Simulation summary

[binary-encounter-Bethe (BEB) theory on G0W0 levels//ωB97X-D3(BJ)] gaseous BF3(NCMe), name: (acetonitrile)trifluoroboron (remark: not checked against measurements): peak position of the electron-impact ionization cross section = 101 eV
[r2SCAN] Ru (space group #194), interstitial C paired with Si substituting for Ru, 96-site supercell (remark: not checked against measurements; the interaction reaches far, so further shells and periodic images may matter): maximum binding energy among the configurations examined (attraction positive) = 0.133 eV
[PBEsol ΔSCF on r2SCAN+rVV10 geometries] p(2×2)-O/Ir(111) (0.25 ML, fcc hollow), Br atom (bonded to Si) of intact adsorbed SiBr4, coverage 0.98 per nm² (remark: not checked against measurements; at best metastable, as a reacted form is lower): Br 3d5/2 binding energy shift relative to Br bonded to Si in gas-phase SiBr₄ (work function of the adsorbate-free surface added) = -1.82 eV
[PBEsol on HSE06 geometries] c-Si, Be_{Si} center, charge -1, spin 1/2, about Cs symmetry, nucleus: Si with 4 Si at 2.36 to 2.37 Å, 3.91 Å from the atom with the most spin, mean of 2 alike (remark: probably depends on the cell's size): net unpaired spin inside the atomic Voronoi polyhedron = 0.021 electrons
[PBE0-D3(BJ)//ωB97X-D3(BJ)] product complex (PC) for the ligand exchange WH₃Br₂(g) + SiH₄(g) → WH₄Br(g) + SiH₃Br(g), doublet (remark: not checked against measurements; strong spin-orbit coupling is left out): H(298 K) − ΣH(free reactants, 298 K) = -30.0 kJ mol⁻¹
[ωB97M-V//ωB97X-D3(BJ)] gaseous ScCl2(OtBu), name: (tert-butoxo)dichloroscandium (remark: not checked against measurements): vertical ionization potential = 10.41 eV, adiabatic IP = 9.57 eV, vertical first electron affinity = 0.94 eV, EA_ad = 1.25 eV, VDE of the anion = 1.49 eV
[r2SCAN+rVV10] an O dangling bond (backed by one Hf) near the interface of amorphous HfO2 on monolayer MoS2, 1.4 Å into the amorphous HfO2 from interface 1, total charge 0, reaction: O-H + H′2 → O-H′ + HH′ (remark: one path at one site in one model; more than one step, with one saddle converged; only H's modes are counted; not checked against measurements): ZPE correction to E_a,fwd with ordinary hydrogen (protium) = -0.120 eV, ΔE_ZPE‡ (forward, D) = -0.085 eV, ΔZPE of the reverse barrier with hydrogen = -0.119 eV, ZPE correction to the reverse activation energy (D) = -0.084 eV, change in reaction energy due to zero-point energy, for hydrogen = -0.001 eV, ΔZPE of reaction for D = -0.001 eV
[ωB97X-D3(BJ)] NiCl₂ + CH₃SH → Ni(CH₃S)Cl + HCl (gas-phase protonolysis): molar reaction entropy Δ_rS at T = 298 K and p = 1 bar = 10.1 J/(mol K), vibrational zero-point term in Δ_rH = -5.5 kJ mol⁻¹
[harmonic transition-state theory on rev-vdW-DF2] reaction Rh(acac)(cod)* → Rh(cyclo[CH2CH2CHCHCH2CHCHCH])(acac)* + H* on Rh(211) precovered with 5.6 Al per nm², 1.78 nm² cell, acac: acetylacetonate, cod: 1,5-cyclooctadiene (remark: this method missed its lab check on clean surfaces' barriers; may be too fast, as any rise to the separated fragments isn't counted): log10 of the reactive sticking probability at 300 °C = 0.0
[rev-vdW-DF2] clean Ti(0001), ordered monolayer of the thiol C6H6S (R-SH → RS* + ½ H2, R = phenyl), 3.85 molecules per nm², 2 per cell (remark: this kind of calculation missed its lab check; r2SCAN+rVV10's magnetism here may be an artefact; a ring has leant over, and binds through its carbons; a packing with broken molecules is lower, so the layer may not last; without spin, though the layer may be magnetic): monolayer thickness d between the uppermost atoms of the uncoated substrate and of the molecules, neglecting H = 4.1 Å
[PBEsol on HSE06 geometries] Si₃N₄ on polar-face Al₀.₂₅Ga₀.₇₅N, N vacancy (charge -1; 0.8 Å into the Al0.25Ga0.75N from the interface at the N face (000-1) of Al0.25Ga0.75N; nearest its centre are Si at 1.6 Å, Ga at 1.8 Å and Ga at 1.8 Å) in a stack (remark: atoms' shifts narrowly missed their lab check; one small model of the interface): defect-induced Si 2p BE shift in the initial-state approximation (one atom, 1.6 Å from the defect center) = -0.44 eV, defect-induced Ga 2p core-level binding energy shift (initial-state approximation, mean of 2 atoms at 1.8 Å from the defect centre) = -0.41 eV, defect-induced Ga 2p BE shift in the initial-state approximation (one atom, 1.9 Å from the defect center) = -0.56 eV, defect-induced initial-state N 1s binding-energy shift for one atom 2.7 Å from the defect center (lower-valued of 2 site types at that distance) = -0.39 eV, initial-state N 1s core-level shift (CLS) in binding energy due to the defect for a single atom at 2.7 Å from its centre (higher in value of 2 inequivalent sites there) = -0.11 eV, defect-induced N 1s BE shift in the initial-state approximation (one atom, 2.9 Å from the defect center) = -0.22 eV
[BEEF-vdW on rescaled rev-vdW-DF2 geometries] subsurface hydrogen occupying an interstitial position in Cu(100), the most weakly bound atom of an adsorbed layer of 10.2 H atoms/nm² (6 per cell), with the others left on the surface, most stable site up to 2.15 Å deep (remark: the same calculation in rev-vdW-DF2 missed its lab check on pure metals; a host atom moved far off its site; metastable, as a structure with another adatom moved lies lower; reference state: metastable, as a structure with another adatom moved lies lower): energy relative to adsorbed H = 0.20 eV